Simulation summary

| Compound | Space group | Case | Method | Remark | net magnetic moment μ [μB per atom] |
|---|---|---|---|---|---|
| Fe4PbMn3O12 | Immm | - | r2SCAN | - | 0.2 |
| Co₃Sn₂ | R-3m | +3% biaxial strain parallel to (0001) | PBE | - | 0.3 |
| KNaVF₆ | F-43m | (001) biaxial strain, ε∥ = +2%, ε⊥ = 0 | rSCAN | - | 0.1 |
| Mn₂OSe | I-4m2 | - | r2SCAN | not the ground state | 1.9 |
| MnO2 | I4/m | spins alternating (001) planes | r2SCAN | - | 0.0 |
| Mn₆CuZnN₂ | P4/mmm | - | LDA | doubtful | 0.6 |
| VS₂ | R3m | - | PBE+D3(BJ) | - | 0.3 |
| NiPd | R-3m | lattice fixed to that of NiFe | PBEsol | - | 0.4 |
| MnFePt₆ | P4/mmm | -0.8% biaxial strain parallel to (100) | PBE | - | 1.1 |
| MnRuCo₂Pb₂ | P-3m1 | under uniaxial strain of -0.75% in the [1-100] direction | r2SCAN | - | 1.1 |
| CaLa₂FeO₆ | R-3 | under uniaxial strain of -0.5% in the [0001] direction | PBEsol | - | 0.2 |
| CuAlCr₄S₈ | F-43m | - | r2SCAN | - | 0.9 |